DFT results

Compound, Space group, Case, Method, Remark, Maximum atomic displacement in the host lattice [Å]
Nb2WMoSe8, Pmm2, "neutral Nb vacancy (site 2 of 2), 24-atom cell", r2SCAN+D3(BJ), "doubtful: the cells may differ in a second way, such as a distortion that only some of them made, so their differences needn't come from the stated change", 0.073
fcc Mg, -, "neutral C at an interstitial site (C(i)), calculated in a cell of 27 atoms", DFT (PBEsol), -, 0.040
Si, P-3m1, "neutral native Si interstitial (Si(i)), calculated in a cell of 36 atoms", DFT (PBE), -, 0.086
nisbite (NiSb2), -, "neutral native Sb interstitial (Sb(i)), calculated in a cell of 24 atoms", DFT (PBE), -, 2.165
WMoSi4, Cmme, "neutral N interstitial, 36-atom cell", DFT (PBEsol), -, 0.220
1T-TiS2, P-3m1, "neutral native Ti interstitial (Ti(i)), calculated in a cell of 27 atoms", r2SCAN+D3(BJ), -, 0.083
BaAgBi, P63/mmc, "neutral H interstitial, 24-atom cell", r2SCAN meta-GGA, -, 0.293
HfZr3Au6In6, Fmm2, "neutral native Zr interstitial (Zr(i)), calculated in a cell of 32 atoms", DFT (PBE), -, 0.690